Simulation summary

LDA run on Cu₃Li in Pm-3m finished: E_form = -0.03 eV/atom
TPSS run on hexagonal CaH₂, initial space group P63/mmc finished: E_form = -0.61 eV/atom; vs experiment: CaH2 (Pnma): formation enthalpy = -195 kJ/mol, or -0.674 eV/atom (single crystal, 298 K)
PBEsol run on Zn₄PbS₄Te in R3m finished: E_form = -0.56 eV/atom
HSE06 run on Be₃Hg₂S₄Se in R3m (remark: doubtful: it includes the strain energy of another functional's geometry) finished: E_form = -0.59 eV/atom